Calculated properties

[r²SCAN] tetragonal Mn4VNb5 (No. 123): C11 = 404 GPa, C12 = 127 GPa, C13 = 118 GPa, C33 = 375 GPa, C44 = 71.5 GPa, C66 = 70.9 GPa
[r2SCAN+rVV10] KLi2(OH)3 (P21/m): C44 = 13.9 GPa, C55 = 23.7 GPa, C66 = 19.3 GPa, C15 = 9.0 GPa, C25 = -0.8 GPa, C35 = 3.5 GPa
[r²SCAN] monoclinic CuMgLa (No. 12): C44 = 30.0 GPa, C55 = 14.5 GPa, C66 = 29.4 GPa, C15 = 4.3 GPa, C25 = 0.1 GPa, C35 = -8.1 GPa
[r2SCAN+rVV10] orthorhombic HfSc3Sb4 (No. 65): C11 = 139 GPa, C12 = 25.2 GPa, C13 = 76.2 GPa, C22 = 192 GPa, C23 = 24.9 GPa, C33 = 139 GPa